Relaxed structures from a DFT study of interstitial O near the interface of SiO2 on Si0.75Ge0.25(001) strained to Si

They can include metastable forms and reference structures, such as a clean host or a free molecule. Learned potentials proposed many of the starting structures, and made any amorphous part.

A periodic cell (Ge40H12O139Si226), relaxed in HSE06:
417
Lattice="10.8886 10.8886 0 -10.8886 10.8886 0 0.5327 0.1803 30.2467" pbc="T T T"
O -8.054 8.194 0.186
O 2.822 8.192 0.19
O -2.564 2.717 0.299
O -2.541 13.594 0.28
Si 1.664 7.098 0.625
Si 1.684 17.988 0.634
Si -6.935 9.316 0.656
Si 3.941 9.313 0.666
Si 1.297 12.14 0.732
Si -9.607 12.15 0.711
Si -6.492 14.992 0.663
Si 4.419 15.024 0.654
Si -3.421 7.371 0.794
Si -1.725 9.097 0.766
Si -3.623 12.449 0.772
Si 7.251 12.462 0.808
Si -3.424 18.257 0.793
Si -1.734 19.99 0.769
Si -1.448 3.781 0.885
Si -1.419 14.649 0.874
Si 2.82 5.413 1.872
Si 2.839 16.313 1.881
Si -2.568 5.522 2.012
Si -5.293 8.201 1.965
Si 0.102 8.199 1.995
Si 5.591 8.195 1.965
Si -8.062 10.921 1.983
Si 2.83 10.913 2.008
Si -2.553 16.401 1.988
Si 0.103 19.09 1.985
Si -2.581 10.846 2.104
Si 8.301 10.846 2.115
Si -5.201 13.641 2.061
Si 5.676 13.662 2.078
Si 0.063 2.597 2.189
Si 0.075 13.478 2.203
Si 1.51 4.062 3.328
Si -6.672 6.784 3.282
Si 4.209 6.774 3.273
Si -6.673 12.288 3.329
Si 4.215 12.293 3.342
Si 1.521 14.953 3.329
Si -3.895 4.149 3.421
Si -1.183 6.806 3.398
Si 1.476 9.544 3.368
Si 6.862 9.546 3.42
Si -9.411 9.55 3.354
Si -4.02 9.552 3.414
Si -3.886 15.029 3.4
Si -1.181 17.692 3.387
Si -1.265 12.161 3.531
Si 9.621 12.167 3.53
Si -8.012 8.174 4.668
Si -2.584 8.19 4.722
Si 2.877 8.165 4.672
Si -8.005 13.645 4.72
Si 2.882 13.647 4.73
Ge -5.345 16.334 4.746
Si -2.584 19.072 4.72
Si -2.574 2.754 4.789
Ge 0.15 5.405 4.766
Ge -5.372 10.912 4.787
Ge 5.517 10.913 4.794
Si -2.572 13.641 4.784
Ge 0.154 16.296 4.761
Ge 5.538 16.343 4.761
Ge 0.133 21.709 4.846
Ge 0.129 10.817 4.853
Ge 1.54 6.826 6.138
Si -6.724 9.506 6.138
Si 4.162 9.504 6.14
Ge -3.941 17.725 6.15
Ge 1.542 17.719 6.135
Si -1.221 4.06 6.177
Ge -3.94 6.846 6.152
Si -1.274 9.478 6.197
Ge -9.365 12.283 6.156
Ge -3.955 12.297 6.177
Ge 1.52 12.283 6.16
Ge 6.934 12.298 6.183
Si -1.218 14.947 6.174
Si -6.689 14.968 6.154
Si 4.197 14.972 6.163
Si -1.27 20.367 6.192
Si -2.578 5.432 7.515
Si 2.879 5.442 7.543
Si -5.343 8.202 7.528
Si 0.117 8.153 7.53
Si 5.545 8.198 7.527
Si -8.033 10.872 7.53
Si -2.591 10.886 7.547
Si 2.851 10.871 7.532
Si 8.301 10.885 7.547
Si -5.336 13.649 7.547
Si -2.575 16.314 7.518
Si 2.877 16.336 7.548
Si 0.12 19.044 7.53
Si 0.128 2.73 7.556
Si 0.126 13.618 7.56
Si 5.552 13.653 7.551
Si 1.519 4.069 8.887
Si -1.239 6.795 8.871
Si 4.204 6.837 8.903
Si -3.968 9.536 8.89
Si 1.479 9.514 8.878
Si 6.921 9.536 8.887
Si -6.7 12.273 8.861
Si -1.253 12.264 8.912
Si 4.185 12.277 8.86
Si 9.639 12.267 8.91
Si -3.931 14.97 8.89
Si 1.519 14.959 8.889
Si 6.956 14.982 8.889
Si -1.235 17.682 8.872
Si 4.208 17.728 8.905
Si 1.488 20.402 8.877
Si -2.591 8.163 10.213
Si -2.59 19.052 10.21
Ge 0.116 5.411 10.255
Si 2.843 8.202 10.268
Ge -5.358 10.916 10.26
Ge 0.109 10.864 10.284
Ge 5.529 10.921 10.255
Si -8.004 13.626 10.26
Si -2.591 13.634 10.29
Si 2.884 13.628 10.265
Si 8.302 13.65 10.281
Ge -5.309 16.332 10.274
Ge 0.123 16.3 10.262
Ge 5.581 16.338 10.282
Si 2.855 19.093 10.272
Ge 0.118 21.756 10.276
Si -1.292 9.477 11.631
Si 9.606 9.482 11.618
Si -1.23 4.075 11.688
Ge -3.908 6.839 11.691
Ge 1.5 6.798 11.665
Si -6.721 9.577 11.67
Si 4.155 9.581 11.655
Ge -9.351 12.262 11.668
Ge -3.999 12.304 11.701
Ge 1.532 12.263 11.668
Ge 6.887 12.329 11.681
Si -6.669 14.959 11.669
Si -1.23 14.957 11.684
Si 4.221 14.964 11.675
Ge -3.914 17.725 11.68
Ge 1.522 17.685 11.668
Si 8.236 10.85 12.937
Si 0.153 2.728 13.027
Si 2.899 5.426 13.038
Si 0.04 8.116 13.004
Si -5.332 8.249 12.986
Si 5.54 8.247 12.961
Si -2.66 10.819 12.979
Si 0.149 13.614 13.032
Si 0.059 19.01 12.988
Si -2.55 5.436 13.085
Si -8.023 10.911 13.124
Si 2.855 10.907 13.121
Si -5.364 13.672 13.145
Si -2.551 16.323 13.069
Si 2.918 16.318 13.06
Si 5.528 13.683 13.151
Si -1.275 12.18 14.228
Si 9.617 12.186 14.219
Si 4.232 6.897 14.316
Si 1.415 9.444 14.305
Si 6.871 9.571 14.346
Si 4.275 17.777 14.349
Si 1.432 20.332 14.302
Si 1.555 4.056 14.393
Si -4.014 9.539 14.423
Si 1.55 14.948 14.395
Si -1.253 6.812 14.489
Si 4.168 12.318 14.541
Si -3.913 15.019 14.457
Si 6.979 15.025 14.481
Si -1.235 17.698 14.454
Si -6.713 12.318 14.556
Si 0.002 10.761 15.581
Si 10.907 10.773 15.563
Si 2.799 8.163 15.682
Si 8.274 8.278 15.687
Si -2.513 13.543 15.659
Si 8.382 13.539 15.665
Si 2.827 19.056 15.677
Ge 0.2 5.415 15.79
Ge -5.115 5.743 15.825
Ge 5.729 5.734 15.751
Si -2.638 8.223 15.805
Ge 0.201 16.315 15.796
Si 3.012 2.979 15.945
Ge -5.309 10.935 15.906
Ge 5.581 10.923 15.863
Si 3.006 13.861 15.938
O 1.065 0.907 16.296
O 1.059 11.778 16.307
Si -0.821 14.513 16.942
Si -0.818 3.624 16.955
Si 9.41 9.772 17.038
Si 4.2 4.622 17.068
Si 1.801 6.584 17.102
Si -6.922 9.616 17.092
Si 3.965 9.621 17.06
Si -1.492 9.771 17.082
Si -3.586 12.09 17.138
Si 7.297 12.058 17.106
Si 4.207 15.49 17.063
Si 1.833 17.478 17.085
Ge 6.892 7.238 17.287
Si 0.803 2.019 17.445
O 2.307 2.639 17.442
Si 0.794 12.906 17.439
O 2.3 13.522 17.437
Ge -3.962 7.171 17.502
O 3.019 5.623 17.626
O -2.522 10.938 17.631
O 8.367 10.915 17.603
O 3.031 16.499 17.618
H 3.034 10.555 17.748
H -7.867 10.534 17.781
H -1.278 4.01 18.3
O -5.856 14.919 18.333
H -1.295 14.865 18.292
O 5.018 14.878 18.333
O -0.897 19.853 18.337
O 1.077 7.227 18.409
O -0.916 8.975 18.396
O 6.803 12.918 18.398
O -4.044 12.991 18.421
O 1.151 18.166 18.389
Si -5.554 8.563 18.621
Si 5.336 8.568 18.577
O 0.319 1.238 18.774
O 0.288 12.137 18.768
Si -2.853 17.026 19.038
O -1.239 17.282 19.006
Si 6.312 14.291 19.091
Si -4.547 14.374 19.098
O -3.349 15.478 19.145
Si -0.242 18.572 19.087
O -3.353 4.473 19.163
O -1.312 6.435 19.198
Si -0.273 7.691 19.155
Si -2.886 6.024 19.389
O 5.935 9.852 19.421
O -4.937 9.848 19.454
O 4.733 7.538 19.705
O -6.14 7.549 19.778
Si 0.061 1.24 20.365
Si 0.022 12.15 20.358
O -3.357 17.873 20.383
O 0.146 8.172 20.64
O 5.826 13.954 20.576
O -5.007 14.06 20.6
O 0.118 19.022 20.594
O -1.56 12.089 20.744
O 9.366 12.101 20.75
O 0.732 2.588 20.913
Si -5.238 10.426 20.941
Si 5.666 10.387 20.931
O 0.663 13.514 20.898
O -3.15 6.324 20.974
O -10.185 10.754 20.953
O 0.698 10.801 20.961
O 4.641 11.631 21.022
O -6.195 11.721 20.956
O 3.251 13.822 21.233
Si 4.632 7.629 21.323
O -7.582 13.891 21.254
Si -6.328 7.702 21.385
Si 4.708 13.193 21.449
Si -6.123 13.261 21.447
O 7.053 10.929 21.523
O -2.737 17.196 21.505
Si 0.049 9.463 21.606
O -3.84 10.883 21.578
O 1.625 15.858 21.619
Si 0.021 20.305 21.57
O 1.622 4.964 21.67
O 3.111 7.241 21.715
O 3.044 18.173 21.749
Si 1.828 3.346 21.813
O 5.024 9.145 21.759
O -5.983 9.243 21.769
O 9.338 9.715 21.819
Si 8.604 11.15 21.83
Si 1.788 14.239 21.788
O -1.523 9.74 21.887
Si -2.294 11.16 21.862
O 5.59 6.601 22.116
O -5.346 6.739 22.222
Si -3.869 6.125 22.417
Si 2.374 6.083 22.564
Si 2.332 16.967 22.557
Si -3.886 16.996 22.686
O -3.939 4.565 22.864
O 0.795 9.178 23
O -5.627 13.376 22.983
O 5.21 13.398 22.975
O 0.732 20.003 22.98
O -3.909 15.433 23.089
O 1.577 2.803 23.308
O 8.736 11.812 23.288
O -2.175 11.878 23.297
O 1.521 13.725 23.291
O 3.505 5.269 23.386
O 3.476 16.15 23.355
O 1.374 6.727 23.648
O -3.136 6.946 23.606
O 1.313 17.56 23.653
Si 6.19 14.375 23.815
Si -4.723 14.317 23.935
H 1.957 14.14 24.039
O -3.465 17.877 23.971
H 1.944 3.263 24.068
Si 0.688 8.085 24.18
Si 0.581 18.908 24.153
O -0.967 18.567 24.39
O -0.842 7.764 24.512
O 7.206 13.439 24.647
Si 8.095 12.092 24.733
Si -2.794 12.065 24.768
O -3.734 13.377 24.786
Si 3.89 5.102 24.932
Si -2.273 7.208 24.948
O 5.317 15.205 24.895
Si 3.919 15.997 24.887
O -5.663 15.103 24.986
Si -2.332 18.133 25.095
O -3.656 10.743 25.165
O 7.211 10.802 25.197
O 1.399 8.644 25.5
O 2.731 15.107 25.547
O 1.217 19.461 25.517
O 2.648 4.274 25.569
O 4.11 6.547 25.599
O 4.073 17.445 25.564
O -2.11 5.803 25.75
O 9.322 12.358 25.747
O -1.557 12.323 25.773
O -2.934 8.322 25.931
O -2.113 16.729 25.875
O -5.447 8.819 25.981
O 5.524 8.795 25.993
H -8.166 10.554 25.974
O 8.081 8.442 26.082
H 2.857 10.616 26.112
Si -3.994 9.524 26.18
Si 6.931 9.579 26.229
O 0.741 2.696 26.442
O 0.762 13.577 26.402
Si 2.063 20.298 26.612
Si 4.594 7.65 26.68
Si -6.368 7.661 26.658
Si 2.178 9.441 26.668
Si -0.754 2.242 26.898
Si 2.011 3.585 26.882
Si -0.719 13.112 26.897
Si 2.029 14.468 26.852
Si -1.916 5.197 27.238
O -7.695 8.397 27.223
O -1.553 3.613 27.256
O 3.289 8.403 27.274
O -1.507 14.485 27.276
Si -1.896 16.061 27.326
O -7.754 13.537 27.559
O 3.117 13.535 27.586
O -3.966 10.183 27.667
O 6.913 10.233 27.71
O -5.572 15.044 27.701
O 5.294 15.063 27.673
O 5.43 6.83 27.809
O -5.54 6.85 27.801
O 1.123 9.938 27.794
O 1.618 15.68 27.823
O 1.063 20.851 27.762
O 1.621 4.773 27.889
O -3.3 5.415 28.035
O -0.707 6.03 27.953
O -5.529 12.338 28.009
O 5.352 12.367 28.025
O -0.706 16.907 28.047
O -0.51 12.052 28.11
O 10.313 12.065 28.111
O -3.27 16.221 28.147
Si -6.32 13.72 28.273
Si 4.557 13.746 28.277
Si 6.013 16.362 28.345
Si -4.853 16.331 28.387
Si -4.727 11.128 28.74
Si 0.57 5.546 28.83
Si 0.162 10.747 28.812
Si 11.007 10.763 28.799
Si 6.135 11.16 28.774
Si 0.611 16.408 28.846
O -0.944 9.729 29.431
O 9.918 9.74 29.435
O 1.379 6.749 29.541
O 1.428 17.606 29.549
H -3.164 7.304 29.608
O -5.763 10.202 29.57
O 5.092 10.226 29.584
H -3.177 18.208 29.606
O -3.652 11.838 29.707
O 7.201 11.86 29.751
O 0.008 4.495 29.905
O -6.499 14.026 29.855
O 4.387 14.064 29.855
O 0.093 15.325 29.915
H 2.355 2.388 29.981
H 2.382 13.256 30
O -5.131 16.258 29.985
O 5.79 16.265 29.954
O -9.928 11.234 30.091
O 0.978 11.217 30.12

A periodic cell (Ge40H12O139Si226, charge -1, net moment 1 μB), relaxed in HSE06:
417
Lattice="10.8886 10.8886 0 -10.8886 10.8886 0 0.5327 0.1803 30.2467" pbc="T T T"
O -8.079 8.211 0.183
O 2.819 8.204 0.194
O -2.572 2.739 0.305
O -2.56 13.604 0.279
Si 1.671 7.103 0.62
Si -6.949 9.322 0.65
Si 3.944 9.332 0.638
Si 1.637 18.019 0.619
Si 1.291 1.288 0.717
Si 1.283 12.143 0.714
Si -6.453 14.963 0.671
Si 4.395 15.108 0.694
Si -3.424 7.385 0.795
Si -1.728 9.113 0.754
Si 9.143 9.144 0.765
Si -3.628 12.45 0.775
Si 7.222 12.502 0.813
Si -1.439 14.681 0.834
Si -3.424 18.28 0.77
Si -1.444 3.794 0.872
Si 2.84 5.41 1.851
Si 5.589 8.21 1.946
Si 2.812 16.376 1.903
Si -2.566 5.534 2.007
Si -5.3 8.215 1.964
Si 0.103 8.207 1.985
Si -8.062 10.932 1.987
Si 2.825 10.921 1.992
Si -2.563 16.421 1.976
Si 0.082 19.121 1.99
Si -2.575 10.854 2.105
Si 8.278 10.878 2.116
Si -5.192 13.626 2.092
Si 5.656 13.704 2.084
Si 0.054 2.606 2.191
Si 0.073 13.516 2.164
Si 1.519 4.067 3.315
Si -6.681 6.819 3.3
Si 4.214 6.782 3.258
Si -6.672 12.282 3.347
Si 4.203 12.309 3.331
Si 1.513 14.974 3.324
Si -3.899 4.17 3.425
Si -1.181 6.817 3.392
Si -9.415 9.565 3.359
Si -4.02 9.561 3.414
Si 1.476 9.553 3.358
Si 6.854 9.555 3.411
Si -3.879 15.04 3.402
Si -1.189 17.703 3.382
Si -1.254 12.189 3.51
Si 9.61 12.181 3.533
Si -8.019 8.197 4.686
Si -2.585 8.195 4.722
Si 2.877 8.168 4.661
Si -8.008 13.648 4.722
Si 2.872 13.657 4.723
Ge -5.347 16.341 4.741
Si -2.592 19.08 4.715
Si -2.583 2.767 4.792
Ge 0.154 5.409 4.755
Ge -5.355 5.471 4.765
Ge 0.129 10.832 4.839
Ge -5.369 10.909 4.8
Ge 5.506 10.921 4.782
Si -2.565 13.65 4.782
Ge 0.145 16.307 4.759
Ge 0.124 21.722 4.847
Ge 1.543 6.827 6.131
Si 4.161 9.506 6.133
Ge -3.942 17.728 6.148
Ge 1.537 17.722 6.137
Si -1.218 4.066 6.175
Ge -3.94 6.852 6.159
Si -6.724 9.512 6.157
Si -1.271 9.488 6.189
Ge -9.367 12.286 6.159
Ge -3.948 12.301 6.177
Ge 1.52 12.288 6.157
Ge 6.927 12.297 6.178
Si -6.687 14.971 6.152
Si -1.216 14.953 6.177
Si 4.193 14.976 6.158
Si -1.275 20.369 6.188
Si -2.576 5.431 7.518
Si 2.878 5.442 7.541
Si -5.343 8.201 7.541
Si 0.118 8.155 7.523
Si 5.544 8.199 7.525
Si -8.037 10.878 7.54
Si -2.589 10.886 7.548
Si 2.851 10.87 7.528
Si 8.295 10.883 7.543
Si -5.335 13.65 7.546
Si 5.545 13.649 7.546
Si -2.577 16.316 7.519
Si 2.873 16.334 7.546
Si 0.114 19.043 7.53
Si 0.125 2.73 7.559
Si 0.127 13.619 7.561
Si 1.521 4.065 8.888
Si -1.235 6.796 8.871
Si 4.206 6.833 8.902
Si -3.963 9.536 8.896
Si 1.484 9.509 8.874
Si 6.922 9.53 8.889
Si -6.697 12.275 8.867
Si -1.249 12.261 8.913
Si 4.185 12.271 8.863
Si 9.636 12.259 8.907
Si -3.93 14.967 8.892
Si 1.52 14.955 8.893
Si 6.956 14.967 8.885
Si -1.236 17.68 8.876
Si 4.206 17.719 8.908
Si 1.483 20.396 8.879
Si -2.589 8.157 10.219
Si -2.593 19.044 10.217
Ge 0.119 5.406 10.257
Si 2.847 8.195 10.267
Ge -5.356 10.914 10.265
Ge 0.113 10.856 10.28
Ge 5.53 10.912 10.259
Si -8.004 13.622 10.267
Si -2.589 13.629 10.291
Si 2.883 13.62 10.268
Si 8.295 13.63 10.282
Ge -5.309 16.327 10.275
Ge 0.121 16.294 10.266
Ge 5.58 16.32 10.276
Si 2.849 19.082 10.272
Ge 0.108 21.744 10.278
Si -1.281 9.469 11.633
Si 9.602 9.469 11.631
Si -1.234 4.059 11.679
Ge -3.91 6.818 11.684
Ge 1.512 6.787 11.666
Si -6.722 9.563 11.663
Si 4.163 9.565 11.66
Ge -9.355 12.246 11.664
Ge 1.535 12.248 11.671
Ge -3.991 12.297 11.707
Ge 6.892 12.302 11.698
Si -1.229 14.947 11.689
Si 4.227 14.947 11.678
Si -6.661 14.952 11.675
Ge -3.912 17.711 11.69
Ge 1.519 17.675 11.676
Si 0.141 2.707 13.018
Si 2.912 5.417 13.047
Si 0.051 8.102 13.003
Si -5.339 8.222 12.974
Si 5.542 8.229 12.976
Si -2.649 10.81 12.982
Si 8.23 10.815 12.972
Si 0.148 13.598 13.033
Si 0.051 18.994 13.001
Si -2.553 5.414 13.079
Si -8.03 10.889 13.117
Si 2.862 10.891 13.122
Si -2.552 16.304 13.082
Si 2.922 16.304 13.059
Si -5.355 13.666 13.153
Si 5.531 13.663 13.159
Si -1.27 12.17 14.246
Si 9.614 12.169 14.233
Si 4.253 6.876 14.343
Si 1.433 9.423 14.308
Si 1.428 20.316 14.311
Si 1.549 4.035 14.369
Si -4.005 9.499 14.395
Si 6.869 9.523 14.394
Si 1.56 14.925 14.386
Si 4.268 17.766 14.357
Si -1.246 6.786 14.473
Si -6.712 12.291 14.534
Si -3.909 15.007 14.487
Si 6.977 15.011 14.486
Si -1.242 17.678 14.471
Si 4.179 12.29 14.551
Si 0.019 10.739 15.578
Si 10.898 10.748 15.576
Si 2.814 8.146 15.697
Si -2.513 13.522 15.692
Si 8.373 13.522 15.677
Si 2.812 19.036 15.695
Ge 0.205 5.392 15.774
Ge -5.112 5.738 15.828
Ge 5.755 5.733 15.803
Si -2.63 8.188 15.786
Si 8.254 8.209 15.753
Ge 0.208 16.285 15.782
Si 3.007 2.955 15.905
Ge -5.311 10.883 15.858
Ge 5.574 10.892 15.896
Si 3.021 13.846 15.93
O 1.058 0.866 16.326
O 1.084 11.733 16.325
Si -0.815 3.609 16.946
Si -0.792 14.485 16.946
Si 4.193 4.58 17.038
Si 9.398 9.738 17.048
Si 1.811 6.551 17.087
Si -6.913 9.596 17.086
Si 3.974 9.576 17.114
Si -1.473 9.725 17.057
Si -3.599 12.004 17.103
Si 7.294 12.039 17.127
Si 4.209 15.48 17.06
Si 1.813 17.446 17.099
Si 0.809 2.013 17.443
O 2.313 2.629 17.409
Ge 6.925 7.169 17.432
Si 0.821 12.879 17.438
O 2.324 13.499 17.428
Ge -3.944 7.158 17.506
O 3.022 5.584 17.612
O -2.518 10.875 17.602
O 8.369 10.896 17.61
O 3.024 16.477 17.621
H -7.84 10.535 17.772
H 3.039 10.509 17.797
H -1.253 4.006 18.294
O -5.902 14.806 18.289
H -1.174 14.86 18.317
O 5.028 14.858 18.317
O -0.911 19.818 18.345
O 1.094 7.185 18.398
O -0.893 8.936 18.371
O -4.149 12.815 18.399
O 6.803 12.898 18.42
O 1.094 18.088 18.405
Si 5.374 8.549 18.641
Si -5.538 8.551 18.614
O 0.336 1.283 18.798
O 0.315 12.141 18.781
O -3.339 15.27 18.924
Si -4.589 14.237 19.027
O -3.336 4.46 19.129
Si -0.25 7.662 19.144
Si 6.321 14.288 19.091
O -1.31 17.269 19.093
Si -0.282 18.535 19.117
O -1.294 6.413 19.201
Si -2.885 16.821 19.203
Si -2.868 6.003 19.396
O 5.955 9.866 19.446
O -4.92 9.832 19.45
O -6.13 7.534 19.761
O 4.87 7.517 19.815
Si 0.05 1.267 20.385
Si 0.042 12.156 20.37
O -5.027 13.984 20.545
O 0.192 8.157 20.614
O 5.839 14.009 20.587
O 0.099 19.021 20.605
O -1.545 12.095 20.74
O 9.351 12.119 20.733
O -3.253 17.045 20.753
Si -5.228 10.408 20.938
Si 5.657 10.447 20.939
O -10.203 10.767 20.942
O 0.68 13.519 20.917
O 0.7 2.612 20.968
O -3.122 6.27 20.986
O 0.708 10.797 20.963
O -6.227 11.671 20.955
O 4.636 11.696 20.969
O -7.604 13.87 21.181
O 3.263 13.884 21.233
Si -6.306 7.673 21.373
Si 4.691 7.687 21.429
Si -6.158 13.224 21.413
O 7.041 10.988 21.531
Si 4.714 13.241 21.45
Si 0.053 9.447 21.578
O -3.839 10.913 21.563
Si -0.002 20.321 21.566
O 1.667 4.982 21.696
O 1.607 15.873 21.683
O 3.063 18.164 21.733
Si 1.844 3.359 21.82
O 3.17 7.254 21.761
O -5.931 9.203 21.77
O 4.975 9.243 21.781
O -1.536 9.7 21.785
O 9.312 9.731 21.789
Si -2.279 11.135 21.833
Si 8.597 11.182 21.839
Si 1.798 14.254 21.815
O -5.335 6.682 22.185
O 5.713 6.784 22.286
Si -3.755 16.891 22.28
Si -3.86 6.081 22.427
Si 2.422 6.096 22.6
Si 2.351 16.989 22.59
O -3.975 15.361 22.767
O -3.915 4.533 22.904
O 0.764 9.169 22.986
O -5.697 13.372 22.955
O 5.21 13.402 22.977
O 0.722 20.033 22.963
O -2.633 17.505 23.234
O 1.662 2.817 23.324
O -2.102 11.775 23.295
O 8.768 11.856 23.276
O 1.558 13.701 23.306
O 3.556 5.285 23.408
O 3.508 16.18 23.377
O -3.165 6.94 23.61
O 1.421 6.747 23.678
O 1.366 17.624 23.686
Si -4.702 14.344 23.79
Si 6.208 14.335 23.853
H 2.08 3.264 24.064
H 1.979 14.122 24.06
Si 0.677 8.087 24.179
Si 0.681 18.998 24.199
O -0.847 7.706 24.467
O -3.672 13.41 24.602
Si -2.779 12.077 24.722
O 7.198 13.378 24.675
Si -2.268 18.026 24.731
O -0.799 18.679 24.668
Si 8.133 12.04 24.756
Si 4.007 5.148 24.946
Si -2.285 7.211 24.941
O -5.516 15.183 24.904
O 5.325 15.18 24.919
Si 3.941 15.997 24.911
O 7.517 8.201 25.109
O 7.362 10.723 25.212
O -3.687 10.798 25.164
O 1.491 19.643 25.419
O 1.322 8.7 25.502
O 2.724 15.12 25.537
O 2.801 4.271 25.604
O 4.206 6.584 25.622
O 4.111 17.431 25.617
O 9.399 12.406 25.7
O -2.158 16.701 25.699
O -2.151 5.825 25.777
O -1.579 12.353 25.763
O -2.906 8.375 25.892
O -5.428 8.827 25.958
H 2.872 10.592 26.141
Si -3.987 9.554 26.161
H -7.982 10.683 26.207
O 5.517 8.871 26.303
Si 7.102 9.441 26.272
O 0.787 2.756 26.402
O 0.721 13.636 26.392
Si -6.326 7.674 26.681
Si 2.145 9.439 26.682
Si -8.703 9.492 26.669
Si 4.582 7.68 26.778
Si 1.981 14.534 26.844
Si -0.701 2.27 26.864
Si 2.061 3.616 26.879
Si -0.76 13.168 26.885
O 8.341 8.736 27.127
O -1.56 14.539 27.227
Si -1.943 16.133 27.188
O -1.512 3.631 27.25
Si -1.915 5.2 27.251
O 3.177 8.337 27.287
O -7.63 8.415 27.284
O 6.87 10.493 27.616
O -7.768 13.536 27.615
O 3.038 13.623 27.634
O -3.958 10.183 27.664
O -5.572 15.023 27.701
O 5.231 15.142 27.719
O -5.461 6.907 27.826
O 1.085 9.983 27.791
O 1.573 15.778 27.773
O 1.089 20.839 27.769
O 1.636 4.812 27.867
O -0.753 16.962 27.941
O -0.709 6.048 27.957
O 5.273 6.792 27.958
O -5.53 12.322 27.995
O -3.31 16.305 28.023
O -0.503 1.215 28.084
O -3.29 5.377 28.077
O -0.544 12.106 28.104
O 5.239 12.471 28.144
Si -6.312 13.706 28.283
Si 4.468 13.844 28.339
Si -4.866 16.325 28.388
Si 6.026 16.395 28.382
Si -4.726 11.122 28.734
Si 6.094 11.231 28.748
Si 0.576 5.558 28.818
Si 0.119 10.789 28.8
Si 11.038 10.789 28.781
Si 0.535 16.478 28.785
O -0.985 9.763 29.42
O 1.37 6.759 29.549
O 9.941 9.804 29.457
O 1.353 17.648 29.548
H -3.164 7.322 29.609
O -5.764 10.196 29.566
O 5.081 10.241 29.568
H -3.162 18.215 29.585
O -3.666 11.838 29.715
O 7.127 11.912 29.796
O 0.017 15.378 29.845
O 0.02 4.497 29.893
O -6.456 13.988 29.874
O 4.263 14.213 29.905
H 2.375 2.457 30.038
H 2.369 13.221 29.955
O -5.025 16.173 30.004
O 5.806 16.32 29.995
O 0.915 11.235 30.133
O -9.87 11.264 30.061
